First-principles data

At the r²SCAN level, PdAg3 in I4/mmm, #139 shows a density of states within about 0.2 eV of the Fermi energy of 0.266 states/eV per atom and an average electron speed at the Fermi level of 10.95 10⁵ m/s. According to r²SCAN, MnFePd6 in Fm-3m, #225 has a density of states within about 0.2 eV of the Fermi energy of 0.614 states/eV per atom, a spin polarization around the Fermi energy of -42.89 %, a Hill-averaged shear modulus G_H of 65.83 GPa, a Young's modulus (Voigt–Reuss–Hill average) of 175.5 GPa, a c11 of 228.7 GPa and a c12 of 148.6 GPa. According to revPBE, NbWMo in P3m1, #156 has a density of states within about 0.2 eV of the Fermi energy of 0.498 states/eV per atom and an average electron speed at the Fermi level of 7.653 10⁵ m/s. At the LDA+U level, PCoO3 in P4mm, #99 (under an applied pressure of 5 GPa) shows a density of states within about 0.2 eV of the Fermi energy of 0.064 states/eV per atom. At the rSCAN level, Ta3Nb2N5 in Amm2, #38 shows a density of states within about 0.2 eV of the Fermi energy of 0.037 states/eV per atom. At the GGA-PBE level, Heusler Co2MnGa (uniaxial strain ∥ [110]: +1.5%) shows a density of states within about 0.2 eV of the Fermi energy of 0.598 states/eV per atom, an average electron speed at the Fermi level of 1.927 10⁵ m/s, a spin polarization around the Fermi energy of 66.13 %, a largest local spin magnetic moment μ_spin of 2.753 μ_B, an E(ε) − E(0) of 1.792 meV per atom and a σ_uniaxial (tensile > 0) of 3.413 GPa. In experiments on unstrained Co2MnGa (L21, Fm-3m), the ordered moment is 3 μB (for Mn). At the rVV10 level, Mg2FeClBr5 in P3m1 shows a density of states within about 0.2 eV of the Fermi energy of 0.349 states/eV per atom, a spin polarization around the Fermi energy of -100 % and a largest local spin magnetic moment μ_spin of 3.474 μ_B. According to PW91, MoSb in P-6m2, #187 has a density of states within about 0.2 eV of the Fermi energy of 0.471 states/eV per atom and an average electron speed at the Fermi level of 5.341 10⁵ m/s.